First-principles data

compound; case; functional; remark; result
freestanding Hf0.5Zr0.5O2 membrane with (111) faces and 5 cation layers, derived from the monoclinic P21/c polymorph; alternating Hf and Zr planes, 1 HCl adsorbed per 49 Å² cell on each surface; r2SCAN+rVV10; "not checked against measurements; sensitive to the arrangement of H"; "effective coordination number in cation layer 1 (counted from the face with the higher vacuum level) 5.9; effective coordination number in cation layer 2 (counted from the face with the higher vacuum level) 6.6; effective coordination number in cation layer 3 (counted from the face with the higher vacuum level) 6.7; effective coordination number in cation layer 4 (counted from the face with the higher vacuum level) 6.6; effective coordination number in cation layer 5 (counted from the face with the higher vacuum level) 5.9"
a free-standing (111) film of 2 cation layers cut from non-polar orthorhombic (Pbcn) HfO2; indexed on a 4.9 × 5.7 × 5.2 Å cell, bare; r2SCAN+rVV10; not checked against measurements; effective coordination number in cation layer 1 (counted from the surface, mean of both faces) 4.8
isolated slab with 8 metal-atom layers built from bulk ferroelectric Pca21 ZrO2 in the (011) orientation; P along [001], double-sided H2O adsorption (4 per face) with 1 H⁺ removed at P+ and re-adsorbed at P−, all per 38 Å² cell; r2SCAN+rVV10; not checked against measurements; "effective coordination number in cation layer 1 (counted from the polarization's positive face) 6.4; effective coordination number in cation layer 2 (counted from the polarization's positive face) 6.9; effective coordination number in cation layer 3 (counted from the polarization's positive face) 6.8; effective coordination number in cation layer 4 (counted from the polarization's positive face) 6.7; effective coordination number in cation layer 5 (counted from the polarization's positive face) 6.8; effective coordination number in cation layer 6 (counted from the polarization's positive face) 6.7"